Calculated properties

[PBEsol0] Cd3SSeTe (P3m1), -1.5% biaxial strain in the (0001) plane: calculated direct band gap = 1.089 eV